crystal & system & method & remark & result \\
\hline
a-InGaZnO (In:Ga:Zn = 10:1:1) with one O atom replaced by N & O site, d(O–In) = 2.15, 2.15, 2.21, 2.21 Å in the pristine structure & r2SCAN & a learned potential made the glass; not checked against measurements, and a related check on crystals missed; the RPA puts such levels lower in energy; one site in one model & transition level below conduction band (+1/-1) 0.84 eV \\
interstitial O in amorphous InGaZnO4 & at a site where it rests at charge 0 as a peroxide ion, with O bonded to Zn at 1.97 Å, Zn at 2.02 Å, In at 2.52 Å, and O bonded to Ga at 1.92 Å, In at 2.23 Å & DD-PBE0 & a learned potential made the glass; not checked against measurements, and a related check on crystals missed; a single hole may be bound too weakly; one site in one model; a lower form of another sort isn't counted & transition level below conduction band (0/-1) 0.72 eV; transition level below conduction band (-1/-2) 1.70 eV; transition level above valence band (0/-1) 2.71 eV; transition level above valence band (-1/-2) 1.72 eV \\
a-InGaZnO (In:Ga:Zn = 1:2:1) with one O atom replaced by N & nearest neighbors of the original O atom: Ga (1.88 Å), Zn (2.03 Å), Zn (2.12 Å), In (2.32 Å) & HSE06 & a learned potential made the glass; not checked against measurements, and a related check on crystals missed; the RPA puts such levels lower in energy; one site in one model & transition level below conduction band (+1/-1) 1.41 eV \\
peroxide O-O bond arising from self-trapping of holes (net charge +2) in amorphous In-Ga-Zn-O with [In]:[Ga]:[Zn] = 2:1:1 & at most a few Å from an O site at E$_{VBM}$, starting coordination 3 × Zn (r = 1.92, 1.98, 2.09 Å) + 1 × In (r = 2.13 Å) & DD-PBE0 & a learned potential made the glass; not checked against measurements, and a related check on crystals missed; one site in one model & transition level below conduction band (+2/0) 1.89 eV; transition level above valence band (+2/0) 1.43 eV \\
a-InGaZnO (In:Ga:Zn = 3:2:1) with one O atom replaced by F & on the oxygen site formerly bound to gallium at 1.88 Å, zinc at 1.98 Å and indium at 2.36 and 2.58 Å & HSE06 & a learned potential made the glass; not checked against measurements; one site in one model; includes a lasting rearrangement of the glass & transition level below conduction band (+1/-1) -0.60 eV \\
interstitial O in amorphous In-Ga oxide (In:Ga = 1:2) & at a site where it rests at charge 0 as a peroxide ion, with O bonded to Ga at 1.90 Å, Ga at 2.05 Å, and O bonded to Ga at 1.97 Å, Ga at 2.01 Å & DD-PBE0 & a learned potential made the glass; not checked against measurements, and a related check on crystals missed; one site in one model; includes a lasting rearrangement of the glass & transition level below conduction band (0/-2) 1.83 eV; transition level above valence band (0/-2) 2.25 eV \\
molybdenum on the boron site in freestanding monolayer h-BN & - & dielectric-dependent range-separated hybrid r²SCAN & the conduction band edge is a weakly bound state; such values missed their lab check & transition level below conduction band (+1/0) 5.85 eV \\
a-InGaZnO (In:Ga:Zn = 3:1:2) with one O atom replaced by N & nearest neighbors of the original O atom: Ga (1.85 Å), Zn (2.02 Å), Zn (2.05 Å), In (2.11 Å) & DD-PBE0 & a learned potential made the glass; not checked against measurements, and a related check on crystals missed; one site in one model; includes a lasting rearrangement of the glass & transition level below conduction band (+1/-1) 0.78 eV; transition level above valence band (+1/-1) 2.16 eV \\